Computed values

tetragonal PdPtAgAl in I4/mmm, no. 139 by HSE06 (remark: without LO-TO splitting) => highest optical phonon frequency at Γ 346 cm^-1
Cd3ZnSe3Te in Cm, -0.75% uniaxial strain along [100] by Stillinger-Weber (force field) (remark: without LO-TO splitting) => highest optical phonon frequency at Γ 298 cm^-1
Zr2CoSi2 in C2/m, -1% uniaxial strain along [100] by PET-OMat-S (machine-learned potential) (remark: without LO-TO splitting) => highest optical phonon frequency at Γ 409 cm^-1
orthorhombic ordered BeTe₀.₇₅Se₀.₂₅ in Amm2, no. 38, +2% biaxial strain in the (010) plane by GFN1-xTB (tight binding) (remark: without LO-TO splitting) => highest optical phonon frequency at Γ 681 cm^-1
trigonal Y₃As₂Bi in P3̄m1, no. 164, -0.8% biaxial strain in the (0001) plane by HSE06 (remark: without LO-TO splitting) => highest optical phonon frequency at Γ 209 cm^-1
Ta2O5 in C2/m, -2% biaxial strain in the (100) plane by PBEsol (remark: without LO-TO splitting) => highest optical phonon frequency at Γ 1011 cm^-1
TaAlCo4 in F-43m by r2SCAN (remark: without LO-TO splitting) => highest optical phonon frequency at Γ 407 cm^-1
tetragonal ordered HfGeSe₀.₅S₀.₅ in P4mm, no. 99 by LDA (remark: without LO-TO splitting) => highest optical phonon frequency at Γ 270 cm^-1
trigonal CaCu₂Se₂ in P3̄m1, no. 164 by r2SCAN (remark: without LO-TO splitting) => highest optical phonon frequency at Γ 217 cm^-1
zinc-blende MgTe, +2.4% uniaxial strain along [001] by r2SCAN (remark: without LO-TO splitting) => highest optical phonon frequency at Γ 240 cm^-1; vs measured: unstrained MgTe (phase not stated): zone-centre TO phonon = 235 cm⁻¹ (300 K, Raman spectroscopy)
Ba2Pt2Zn in R-3m by SevenNet-0 (machine-learned potential) (remark: without LO-TO splitting) => highest optical phonon frequency at Γ 180 cm^-1
inverse Heusler Mn₂CoSi by HSE06 (remark: doubtful; without LO-TO splitting) => highest optical phonon frequency at Γ 310 cm^-1
orthorhombic ordered Ta₀.₅Nb₀.₅N in Pmm2, no. 25 by r2SCAN (remark: without LO-TO splitting) => highest optical phonon frequency at Γ 596 cm^-1
orthorhombic HfTi₂GeO₈ in Cmm2, no. 35 by r2SCAN+D3(BJ) (remark: without LO-TO splitting) => highest optical phonon frequency at Γ 825 cm^-1
monoclinic ordered In₀.₇₅Ga₀.₂₅Se₀.₇₅S₀.₂₅ in Cm, no. 8, at 4 GPa by HSE06+D3(BJ) (remark: without LO-TO splitting) => highest optical phonon frequency at Γ 318 cm^-1
MoAs2 in P63/mmc by r2SCAN (remark: without LO-TO splitting) => highest optical phonon frequency at Γ 365 cm^-1